Calculated properties

first transition state in the aqueous cleavage of the Si-Si bond of Si(OH)3-SiH3 (a cluster model of silicon) by HF2⁻, 4 further explicit waters, etchant at 1 mol/L, associative path; at this point: Si-F forms
functional: B3LYP-D4/C-PCM
Si(central)–Si(leaving) bond length: 2.331 Å
magnitude of the imaginary wavenumber: 101 cm-1
silicon–fluorine separation along the forming bond: 2.134 Å
angle between the incoming and leaving groups at the reaction center: 79 deg

third transition state in the aqueous cleavage of the Si-Si bond of Si(SiH3)(OH)2-SiH3 (a cluster model of silicon) by water (helped by F⁻), 3 further explicit waters, etchant at 1 mol/L, associative path; at this point: 2 H transfers
functional: B3LYP-D4/C-PCM
Si(central)–Si(leaving) bond length: 4.167 Å
magnitude of the imaginary wavenumber: 943 cm-1

oxidative addition Rh(CH2CHCH2)(CO)(g) + Si2H6(g) → Rh(CH2CHCH2)(SiH3)2(CO)(g)
functional: ωB97X-D3(BJ)
remark: the bond is only partly broken in the product
internuclear distance R(Si–Si) of the broken bond in the product structure: 2.76 Å
bond order (Mayer) of the cleaved silicon–silicon bond in the reaction product: 0.30
Rh-Si distance (shorter new bond in the product): 2.30 Å
Rh-Si Mayer bond order (shorter new bond in the product): 0.85
Rh-Si distance (longer new bond in the product): 2.33 Å
Rh-Si Mayer bond order (longer new bond in the product): 0.80

intermediate in the aqueous oxidation of the Si-Si bond of SiH2-SiH2 in the ring SiH2(SiH2)4 (a cluster model of amorphous silicon) by HO2⁻, 3 further explicit waters, etchant at 1 mol/L, multistep oxidation; at this point: adduct
functional: B3LYP-D4/C-PCM
Si(central)–Si(leaving) bond length: 2.350 Å
d(Si–O) of the new bond: 1.961 Å
angle of the new bond relative to the bond to the leaving group: 94 deg